DFT results

Hg3ZrSe2F6 (P-3m1, #164); r2SCAN; field gradient Vzz (F): 2.95 ×10²¹ V/m²; field gradient's asymmetry (F): 0.70
BaP3 (C2/m, #12); r2SCAN+rVV10; field gradient Vzz (Ba): -2.34 ×10²¹ V/m²; field gradient's asymmetry (Ba): 0.29; quadrupole coupling size (Ba): 13.4 MHz; highest NQR line (Ba): 6.78 MHz
ScHf5Co6 (Cmmm); r2SCAN; field gradient Vzz (Sc): -0.14 ×10²¹ V/m²; field gradient's asymmetry (Sc): 0.22; quadrupole coupling size (Sc): 0.721 MHz; highest NQR line (Sc): 0.154 MHz
Sc4RhAl (F-43m); r2SCAN; field gradient Vzz (Rh): 10.8 ×10²¹ V/m²; field gradient's asymmetry (Rh): 0.00; field gradient Vzz (Al): 1.26 ×10²¹ V/m²; field gradient's asymmetry (Al): 0.00; quadrupole coupling size (Al): 4.47 MHz; highest NQR line (Al): 1.34 MHz
C6H3N3O2S (P21/c, #14); r2SCAN+rVV10; field gradient Vzz (S): 19.5 ×10²¹ V/m²; field gradient's asymmetry (S): 0.07; quadrupole coupling size (S): 32.7 MHz; highest NQR line (S): 16.4 MHz
Pt6InGe (P4/mmm, #123); r2SCAN; field gradient Vzz (In): 1.66 ×10²¹ V/m²; field gradient's asymmetry (In): 0.00; quadrupole coupling size (In): 30.9 MHz; highest NQR line (In): 5.16 MHz; field gradient Vzz (Ge): -1.20 ×10²¹ V/m²; field gradient's asymmetry (Ge): 0.00
Na4Hf2Ge3O12 (R-3c, #167); r2SCAN; field gradient Vzz (Hf): 9.44 ×10²¹ V/m²; field gradient's asymmetry (Hf): 0.00; quadrupole coupling size (Hf): 769 MHz; highest NQR line (Hf): 165 MHz; field gradient Vzz (Ge): 2.51 ×10²¹ V/m²; field gradient's asymmetry (Ge): 0.62
KLiCdO2 (C2/m, #12); r2SCAN; field gradient Vzz (K): 1.68 ×10²¹ V/m²; field gradient's asymmetry (K): 0.19; quadrupole coupling size (K): 2.45 MHz; highest NQR line (K): 1.23 MHz; field gradient Vzz (Li): -0.101 ×10²¹ V/m²; field gradient's asymmetry (Li): 0.63